Calculated properties

ωB97X-D3(BJ) run on transition state for gas-phase ligand exchange between WF6 and GeH4 to give WHF5 and GeH3F, on the singlet surface finished: length of the developing germanium–fluorine bond = 2.04 Å, Mayer's bond order for the nascent germanium-fluorine bond = 0.36